Simulation summary

Within PBEsol+DMFT, monoclinic NiCr2S4 (C2/m) is found to have a maximum long-time d-shell magnetic moment in the paramagnetic phase of 2.625 μ_B and a largest instantaneous d-shell magnetic moment of 2.994 μ_B.